{"formula": "KNbO6SrZr", "sg": "No. 129", "case": "+1.5% biaxial strain parallel to (001)", "xc": "r2SCAN", "remark": "doubtful", "hole effective mass (harmonic mean over directions) [m_0]": 1.645}
{"formula": "MgCd2Zn3O6", "sg": "Cm", "case": "+1.2% biaxial strain in the (100) plane", "xc": "r2SCAN", "hole effective mass (harmonic mean over directions) [m_0]": 0.601, "E_strained − E_unstrained [meV/atom]": 1.590, "direction-averaged in-plane stress σip (positive for tension) [GPa]": 1.651}
{"formula": "F2H4N2Sn", "sg": "No. 12", "xc": "LDA", "remark": "doubtful", "hole effective mass (harmonic mean over directions) [m_0]": 0.964}
{"formula": "Pb4SSeTe2", "sg": "No. 25", "case": "-1.6% biaxial strain parallel to (010)", "xc": "r2SCAN", "remark": "doubtful", "hole effective mass (harmonic mean over directions) [m_0]": 0.112}